Computed values

Calculations on NaSrBr3 (#161) with G0W0@r²SCAN (with r²SCAN's spin-orbit coupling added) yield a minimum vertical band gap from one-shot GW with spin-orbit coupling of 7.17 eV and a calculated minimum direct gap minus fundamental gap from G0W0 with spin-orbit coupling of 0.00 eV. With G0W0@r²SCAN (with r²SCAN's spin-orbit coupling added), we obtain for Cd6InSb4I3 (#119) a minimum vertical band gap from one-shot GW with spin-orbit coupling of 0.95 eV and a calculated minimum direct gap minus fundamental gap from G0W0 with spin-orbit coupling of 0.00 eV.